Within rev-vdW-DF2//r2SCAN+rVV10, MoO2Cl2 adsorbed on bare anatase TiO2(101) (coverage 0.86 per nm², intact) (remark: not checked against measurements; partly dissociated, with a bond stretched by over 18%) is found to have a ΔE$_{ads}$ (negative means binding) of -1.33 eV.
An O atom (bonded to 3 In and 1 Ga; 2.93 Å from the defect) at interstitial H (charge +1; as a hydroxyl; nearest metals In at 2.5 Å, Ga at 2.5 Å, Zn at 2.5 Å, In at 2.5 Å and In at 3.0 Å) in amorphous InGaZnO$_{4}$ (a-InGaZnO$_{4}$) was studied in HSE06 on r2SCAN geometries (remark: such values missed their lab check; a learned potential made the glass; the sign means little, as η is near 1), where its ¹⁷O NMR quadrupolar coupling parameter C_Q equals 1.79 MHz.
a single O_Ir defect on a site 2.2 Å under the stepped (211) surface of Ir (O relaxes off the site) was studied in r2SCAN+rVV10 on rescaled rev-vdW-DF2 geometries (remark: the same calculation in rev-vdW-DF2 missed its lab check on pure metals; metastable, as the impurity lies over 1 eV lower away from the site), where its energy to replace one iridium atom with oxygen, using gaseous H$_{2}$O minus H$_{2}$ as the source and solid iridium as the sink equals 3.49 eV and its E$_{segr}$ from a like site at 4.6 Å depth to this site (negative if exothermic) equals -0.70 eV.
A Pt atom (bonded to 9 Pt at 2.71 to 3.12 Å and 1 Hf at 2.80 Å; 0.3 Å outside the electrode's outer plane) in a stack of monoclinic HfO2(010) between Pt(111) electrodes was studied in r2SCAN ΔSCF (remark: atoms' shifts narrowly missed their lab check; one small model of the interface), where its Pt 4f CLS vs. mean BE inside the electrode equals 0.05 eV.
the NiSi(010) surface step SiHI(ad) → SiH(ad) + I(ad) (Ni/Si-terminated, cell edges b < a < c) was studied in optB88-vdW//rev-vdW-DF2 (remark: not checked against measurements), where its ΔE$_{r}$ (each adsorbed species calculated separately) equals -0.28 eV.
the decomposition of chemisorbed or physisorbed AlF$_{3}$ to surface-bound AlF$_{2}$ and F on Al/Ir-terminated IrAl(110) was studied in RPBE//rev-vdW-DF2, where its barrier height from the adsorbed reactant to the transition state equals 0.73 eV and its saddle-point energy with respect to the gaseous reactant equals -0.81 eV.
An In atom (neighbours O at 2.09, 2.13, 2.17, 2.18, 2.21 and 2.55 Å; nearest metal In at 3.13 Å; 5.32 Å from the defect) at an O vacancy (charge +1; the missing O was bonded to 4 In; nearest metals In at 2.1 Å, In at 2.2 Å, In at 2.5 Å, In at 2.6 Å and In at 3.6 Å) in amorphous In-Ga-Zn-O (In:Ga:Zn = 3:1:1) was studied in r²SCAN (remark: a learned potential made the glass; the structure isn't a minimum in HSE06; this form is never the stable one in HSE06), where its s-like net spin within the atom's PAW radius equals 0.002 electrons, its atomic p spin population (PAW sphere) equals 0.001 electrons and its d-orbital spin population in the atom's PAW sphere equals 0.000 electrons.
Within LAK + Boltzmann transport, MnP-type PtSi(010) under a thin melt-quenched TiN layer (layer of 43 atoms per nm², mean of 2 samples, 134 Å² surface cell) (remark: the same calculation in r2SCAN missed its lab check on pure metals; a learned potential made the layer; so thin a layer can crystallize, which makes the result depend on the cell) is found to have a complement of the specularity parameter, 1 - p (0 for specular scattering) of 0.794, a resistivity size-effect coefficient per surface, Δρ × t, thick-film limit, average over current directions of 22.74 μΩ cm nm, a thickness-normalized surface resistivity contribution, Δρ·t per surface, thick film, [100] current direction of 22.86 μΩ cm nm and a thickness-normalized surface resistivity contribution, Δρ·t per surface, thick film, [001] current direction of 22.62 μΩ cm nm.